First-principles data

Ga4TeSe3 (space group P3m1) (-1.2% uniaxial strain along [11-20]) was studied in PBE+D3(BJ), where its mean transverse strain equals 0.261 %.
Within hybrid DFT (HSE06), AgLaOS (space group P3m1, #156) (at 1.5 GPa) is found to have a calculated band gap of 1.07 eV.
TaSiC2 (space group P3m1, #156) (-1.5% biaxial strain in the (0001) plane) was studied in DFT (r2SCAN), where its density of states within about 0.2 eV of the Fermi level equals 0.206 states/eV per atom.
ZnNaAs (space group P4/nmm, #129) (+2.25% biaxial strain in the (001) plane, other dimensions held) was studied in DFT (PBE) (remark: without LO-TO splitting), where its top optical phonon equals 208 cm-1.
Within DFT-LDA, B20 RuGe (space group P213, #198) is found to have a volume of 13.8 Å³/atom.
Within hybrid DFT (HSE06), NaYF4 (space group R-3m) is found to have a calculated band gap of 8.84 eV.
SiGe (space group Imm2) was studied in DFT (PBEsol), where its shear modulus (Hill average) equals 55.73 GPa, its Young's modulus (Hill average) equals 136.0 GPa, its Poisson's ratio (Hill average) equals 0.220, its Vickers hardness (empirical estimate) equals 8.416 GPa and its longitudinal speed of sound in a polycrystal equals 6.317 km/s.
Within DFT (PBEsol), Li3Zr2Ir3B (space group R3m) (-2.25% uniaxial strain along [0001]) is found to have a calculated band gap of 0.00 eV.
Within DFT (PBEsol), HfC (space group R3m, #160) (+1.2% biaxial strain in the (11-20) plane) is found to have a lattice constant a of 3.620 Å, a lattice constant c of 91.79 Å, a density of 10.16 g/cm³, a mean distance to the nearest neighbour of 2.154 Å, a shortest distance from C to its first shell of neighbours of 2.130 Å and a longest distance from C to its first shell of neighbours of 2.192 Å. In the lab, unstrained HfC (cubic, Fm-3m) shows a density of 12.76 g/cm³ (theoretical (fully dense)).
Within DFT (PBE), Pb2GeSn (space group P3m1, #156) (at 4 GPa) is found to have a volume of 33.3 Å³/atom.
CoFeMn2 (space group P4/mmm, #123) (-1% uniaxial strain along [001]) was studied in LDA (VWN), where its density of states at the Fermi level equals 1.084 states/eV per atom, its mean Fermi velocity equals 2.105 10⁵ m/s, its spin polarisation near the Fermi level equals 70.55 % and its largest spin moment on one atom equals 2.104 μB.
Within DFT (PBEsol), VNb4Ta3N8 (space group Cm, #8) (+2.4% biaxial strain in the (001) plane, other dimensions held) is found to have a density of states within about 0.4 eV of the Fermi level of 0.141 states/eV per atom, an energy relative to the unstrained cell of 29.22 meV/atom and a mean in-plane stress, positive in tension of 17.73 GPa.